When Mg on Lu's site in Lu3B5O12 (Pmna) (site 8i at 0.14 0.0 0.31, in the growth that favours it most) is calculated with r2SCAN with HSE06 band edges (remark: further charges may be stable), the defect formation energy with EF halfway between the VBM and CBM is -0.76 eV.
We ran r2SCAN+rVV10 with HSE06 band edges on a vertical WS2/BiTeBr heterostructure of monolayers and found that its conduction band offset of WS2 with respect to BiTeBr is 1.857 eV.
When Nb2CuSrO6F (I-4m2, no. 119) is calculated with HSE06 + spin-orbit coupling, the undoped conductivity σ along lattice vector a divided by scattering time τ at 600 K is 0.00014 ×10¹⁸ per Ω m s.
When H at an interstitial site (H_i) in luzonite-type Ga3InAs4 is calculated with HSE06, the (+/−) defect level above the top of the valence band is 0.89 eV and the (+/−) defect level below the bottom of the conduction band is 0.11 eV.
We ran HSE06 + spin-orbit coupling on Ba6Te5Se (C2/m, no. 12) and found that its thermopower S (undoped, best-conducting direction, 900 K) is -389 uV/K, its Seebeck coeff. (intrinsic, 2nd most conductive direction, 900 K) is -349 uV/K and its undoped Seebeck coefficient along the third-best conducting direction at 900 K is -337 uV/K.
When MnAg2Sb2S6 (C2/m, no. 12) is calculated with r2SCAN, the root mean square atomic displacement (Sb, ∥ c, 298 K) is 0.109 angstrom and the root mean square atomic displacement (S, ∥ c, 298 K) is 0.112 angstrom.
When RbMoS2O8 (P-3, no. 147) (at 300 K) is calculated with r2SCAN+U, the a-axis phonon thermal conductivity κph is 1.9 W/m·K, the LTC along the b-axis is 1.9 W/m·K and the κL,c is 0.66 W/m·K.
When CsPrHgSe3 (Cmcm) is calculated with r2SCAN+rVV10, the EFG Vzz (Hg) is -19.2 ×10²¹ V/m² and the ηQ(Hg) is 0.28.